Calculated properties

DD-PBE0 on HSE06 geometries run on 2H-aluminium nitride, (Ge_{Al}–V_{N}) defect complex, charge -3, spin 1/2, about Cs symmetry, nucleus: N with 3 Al at 1.79 to 1.81 Å, 2.72 Å from the atom with the most spin, mean of 2 alike finished: ¹⁴N isotropic hyperfine coupling constant = 23.1 MHz, ¹⁴N dipolar HFCC A_dip (A∥ = A_iso + 2A_dip) = 4.62 MHz, e²Qq/h (¹⁴N) = 0.29 MHz, N↑ − N↓ in the atom's Voronoi cell = 0.094 electrons
r²SCAN on HSE06 geometries run on cubic boron nitride, (C_{B}–O_{N}) defect complex, charge -1, spin 1/2, about Cs symmetry, nucleus: N with 3 B at 1.48 to 1.49 Å, 2.32 Å from the atom with the most spin (remark: in a test radical the isotropic part was over 25% off the all-electron value) finished: ¹⁴N isotropic hyperfine coupling constant = 32.7 MHz, ¹⁴N dipolar HFCC A_dip (A∥ = A_iso + 2A_dip) = 4.51 MHz